Computed values

With PBEsol ΔSCF on r²SCAN geometries, we obtain for Pt$_{\mathrm{Si}}$ in zinc-blende Si$_{0.5}$Ge$_{0.5}$ (#216) (an ordered alloy, charge -2, atom: Ge with 3 Si at 2.35 to 2.40 Å and 1 Pt at 2.38 Å, 2.4 Å from the defect) (remark: such values missed their lab check; metastable, as the same atoms form a lower defect; the ground state's spin is unsure; one k-point can split like atoms by about 0.3 eV) a core-level Ge 2p binding-energy shift (relative to the perfect crystal) of -1.04 eV.